When an isolated sheet of ordered MoS1.5Se0.5 (isotropic in-plane strain of +1.2%) is calculated with GGA-PBEsol, the strain energy is 3.960 meV/atom and the average in-plane stress (tensile positive) is 1.915 N/m.
When WMo3S7Se [#156] (under biaxial strain of +2% in the (0001) plane, other dimensions fixed) is calculated with r2SCAN+rVV10, the strain energy is 12.81 meV/atom and the direction-averaged in-plane stress σ_ip (positive for tension) is 5.359 GPa.
When NbS2Cl2 [C2/m] (-2.4% uniaxial strain along [100], other dimensions held) is calculated with PBE+D3(BJ), the strain energy is 4.118 meV/atom and the uniaxial stress (tension positive) is -2.099 GPa.
When ordered Cd0.5Zn0.5Te [#160] (biaxial ε_∥ = -2.25%, (0001) plane) is calculated with bond-order (force field), the strain energy is 6.536 meV/atom and the direction-averaged in-plane stress σ_ip (positive for tension) is -1.610 GPa.
When the Li-Mg compound LiMg2 [#194] (uniaxial strain ∥ [0001]: -1%) is calculated with GGA-PBEsol, the strain energy is 0.596 meV/atom and the uniaxial stress (tension positive) is -0.766 GPa.
We ran SevenNet-l3i5 (machine-learned potential) on Sn3N4 [P31c] (-1.2% uniaxial strain along [1-100]) and found that its strain energy is 0.894 meV/atom and its uniaxial stress (tension positive) is -1.347 GPa.
When TaWCN [#8] (uniaxial strain ∥ [010]: +4.5%) is calculated with DFT-LDA (remark: doubtful: it includes the strain energy of another functional's geometry), the strain energy is 44.92 meV/atom.
When In2Al4NP5 [#8] (uniaxial strain ∥ [100]: -0.75%) is calculated with PET-OMat-S (machine-learned potential), the strain energy is 0.439 meV/atom and the uniaxial stress (tension positive) is -0.879 GPa.
When BaCeO2F2 [R3m] (-1% biaxial strain in the (10-10) plane) is calculated with GGA-PBE, the strain energy is 1.179 meV/atom and the direction-averaged in-plane stress σ_ip (positive for tension) is -0.933 GPa.
We ran PET-MAD-S 1.6 (machine-learned potential) on the indium gallium aluminum antimonide InGa2AlSb4 [#160] (biaxial ε_∥ = -3%, (0001) plane) and found that its strain energy is 17.61 meV/atom and its direction-averaged in-plane stress σ_ip (positive for tension) is -3.244 GPa.
We ran GGA-PBEsol on a sheet of PtPI (+4% biaxial strain in its plane) and found that its strain energy is 27.41 meV/atom and its average in-plane stress (tensile positive) is 2.662 N/m.
We ran MACE-MPA-0 (machine-learned potential) on V2STe2 [P3m1] (-3.6% biaxial strain in the (0001) plane) and found that its strain energy is 21.88 meV/atom and its direction-averaged in-plane stress σ_ip (positive for tension) is -4.232 GPa.